Formula; Case; Functional; Remark; Result
α-cristobalite SiO₂(101) surface with 4.9 single silanol groups/nm²; "reaction Mg-O-H* + ZnEt2 → Mg-O-ZnEt* + C2H6 (next cycle's ligand exchange; following O-H* + MgCp2 → O-Mg(C5H5)* + CpH and then O-Mg(C5H5)* + H2O → O-Mg(OH)* + CpH; the grafted Mg is bonded to two O and one OH of the surface), 1.63 nm² cell"; transition-state theory on RPBE//r2SCAN+rVV10; "r2SCAN+rVV10 missed its lab check on barriers; other bonds change too; the starting surface has a lower form"; log10 of the rate of crossing the barrier in s⁻¹ (from the gas at 1 Torr, per free site, 400 °C) -2.8
slab of Si(110) whose top-layer atoms are each capped with one H; etch step (*Si)(*SiH)2Si• + BCl3(g) → (*Si)(*SiH)2SiCl + BCl2(g) (the dangling bond taking Cl from BCl3), 1.25 nm² cell; transition-state theory on HSE06-D3(BJ)//r2SCAN+rVV10 with a ωB97M-V cluster correction; "r2SCAN+rVV10 missed its lab check on barriers; semilocal DFT tends to lower or remove radicals' barriers; the products lie above the transition state"; "log10 of the rate of crossing the barrier in s⁻¹ (from the gas at 1 Torr, per free site, 25 °C) -12.5; log10 of the rate of crossing the barrier in s⁻¹ (from the gas at 1 Torr, per free site, 250 °C) -6.1; log10 of the rate of crossing the barrier in s⁻¹ (from the gas at 1 Torr, per free site, 600 °C) -2.6; log10 of the rate constant of crossing the barrier in s⁻¹ (from the adsorbed state, 25 °C) -6.8; log10 of the rate constant of crossing the barrier in s⁻¹ (from the adsorbed state, 250 °C) 1.5; log10 of the rate constant of crossing the barrier in s⁻¹ (from the adsorbed state, 600 °C) 6.0"
clean (111) surface of germanium in its 2×2 adatom reconstruction; "reaction H2Se(g) → SeH* + H* (dissociative adsorption; SeH goes to the Ge adatom and H to the Ge rest atom) at an adatom and the nearest rest atom (bare Ge and bare Ge), 1.66 nm² cell"; transition-state theory on rev-vdW-DF2//r2SCAN+rVV10; r2SCAN+rVV10 missed its lab check on barriers; "log10 of the rate of crossing the barrier in s⁻¹ (from the gas at 1 Torr, per free site, 300 °C) 3.5; log10 of the rate of crossing the barrier in s⁻¹ (from the gas at 1 Torr, per free site, 400 °C) 3.2; log10 of the rate of crossing the barrier in s⁻¹ (from the gas at 1 Torr, per free site, 500 °C) 3.1; log10 of the rate constant of crossing the barrier in s⁻¹ (from the adsorbed state, 300 °C) 10.5; log10 of the rate constant of crossing the barrier in s⁻¹ (from the adsorbed state, 400 °C) 10.5; log10 of the rate constant of crossing the barrier in s⁻¹ (from the adsorbed state, 500 °C) 10.5"